{"formula": "ordered Mg0.5Zn0.5Se", "sg": "No. 31", "case": "(100) surface plane, film thickness 10.2 Å", "xc": "SevenNet-0 (machine-learned potential)", "surface energy [J/m2]": 0.4}
{"formula": "NaAg2AsO4", "sg": "No. 121", "case": "(100) surface plane, film thickness 9.9 Å", "xc": "HSE", "surface energy [J/m2]": 0.6}